Q: What does transition-state theory on RPBE//r2SCAN+rVV10 give for the reaction SiCl2(g) + H* → SiHCl2* (insertion in a surface bond) at a surface Si atom on hydrogen-covered silicon (110) surface (lateral cell area of 1.25 nm²) (remark: not checked against measurements)?
A: The log rate (base 10, s⁻¹ per free site) with the gas at 1 Torr as the initial state, at 400 °C is -5.2, the log rate (base 10, s⁻¹ per free site) with the gas at 1 Torr as the initial state, at 600 °C is -3.7, the log rate (base 10, s⁻¹ per free site) with the gas at 1 Torr as the initial state, at 800 °C is -2.6 and the log rate (base 10, s⁻¹ per free site) with the gas at 1 Torr as the initial state, at 1000 °C is -1.9.